Calculated properties

With r2SCAN+D3(BJ), we obtain for trigonal Se [P3121] (+1.12% shear strain between [0001] and [1-100]) a lowest Γ-point phonon frequency excluding acoustic modes (imaginary reported as negative) of 107.0 cm^-1.